{"compound": "amorphous SiO2 with a surface OH density of 4.1 nm⁻²", "system": "band of the rock of CH3 bonded to C (mixed with the N-C stretch of CH2 bonded to C and N; C-C stretch of CH3 bonded to C; the 2nd highest in wavenumber of 3 such; one mode per cell) at the reacting site before the step O-H* + O-Hf(NEtMe)3* → (O)2Hf(NEtMe)2* + HNEtMe (earlier: Hf(NEtMe)4 binds at O-H and loses NEtMe as HNEtMe), 1.5 nm² cell", "method": "rev-vdW-DF2", "remark": "such values missed their lab check in r2SCAN+rVV10; one small patch, and a learned potential made the glass", "harmonic frequency [cm-1]": 876}
{"compound": "dimerized Si(100)-(2×1) slab with one Si–OH and one Si–H bond per dimer (all Si–OH on the same side of the row)", "system": "band of the Si-O stretch of OH bonded to Si (mixed with the motion of the slab's own bonds; 4 modes per cell), 1.2 nm² cell", "method": "DFT (PBEsol)", "harmonic freq. (intensity-weighted avg.) [cm-1]": 808}